DD-r2SCANH with spin-orbit coupling gives barium hydroxide bromide in #62 a calculated band gap Eg of 7.26 eV.
RPBE predicts that a (001) slab of Ca2SmNi2 in #12 has a nitrogen adsorption energy calculated with the RPBE functional of -0.90 eV.
the study of a defect (r2SCAN, against HSE06's band edges, with one trapped carrier's self-interaction removed) predicts that interstitial H in SrSnS3 in Pnma has a defect formation enthalpy at mid-gap EF under the growth conditions most favourable to the defect of 0.76 eV.
DFT (r2SCAN) predicts that Mg3Zr in I-43m has a total magnetic moment per atom of 0.00 Bohr magnetons per atom.
r2SCAN+rVV10 predicts that a (211) slab of MgRh3H4 in #221 has a surface energy of 1.45 J/m².
r2SCAN+rVV10 gives TlCuWSe4 in #82 a total magnetic moment per atom of 0.00 Bohr magnetons per atom.
HSE06+D3 gives bismuthyl iodate in #29 a formation enthalpy of -0.71 eV per atom.
PBE perturbation theory gives Be zeolitic imidazolate framework (position 2: H, positions 4 and 5: Cl) a refractive index of 1.511.
r2SCAN+rVV10 gives a (111) slab of LiNi2Sn in #225 (no spin) a workfunction of 3.13 eV.
DFT (r2SCAN) predicts that ZnBeS2 in #26 has a ρ of 3.39 g/cm3, an energy relative to competing phases of 45 meV atom⁻¹ and a cohesive energy Ec of 3.85 eV per atom.
DFT (r2SCAN) predicts that a (100) slab of ordered Cs0.5Na0.5Pd2Si2 in #38 has a surface energy of 0.30 J/m².
band alignment in G0W0 (on r2SCAN's bands) gives the (100) surface of TiSnO4 in Cmmm an IP (G0W0) of 8.40 eV and a G0W0 electron affinity of the most stable surface of 4.70 eV.
r2SCANh gives ThRuC2 in #38 a ρ of 10.31 g/cm3.
DFT (r2SCAN) predicts that Cs2Pb2O3 in #199 has a ρ of 6.37 g/cm3, an energy relative to competing phases of -52 meV atom⁻¹ and a cohesive energy Ec of 3.61 eV per atom.
DFT (r2SCAN) gives NbCoP in Pnma a maximum atomic magnetic moment μ_max of 0.74 Bohr magnetons, a volume magnetization μ0M of 0.23 T, a magnitude of the spin polarization at the Fermi level of 17 % and a FM stabilisation energy against the most favourable competing order of 20 meV per magnetic atom.
DFT (r2SCAN) predicts that LaRhGe in Pnma has a formation enthalpy of -0.96 eV per atom.